TiNb6N7 in R-3m; GGA-PBEsol; mean atomic volume: 10.3 Å³/atom
InH$_{2}$F in #123; PET-OMat-S (machine-learned potential); mean atomic volume: 15.6 Å³/atom
villiaumite (sodium fluoride); HSE; calculated band gap: 8.50 eV [measured: band gap = 11.6 eV (NaCl structure)]
TaMoS$_{3}$Se in #156; r2SCAN+D3(BJ); calculated band gap: 0.00 eV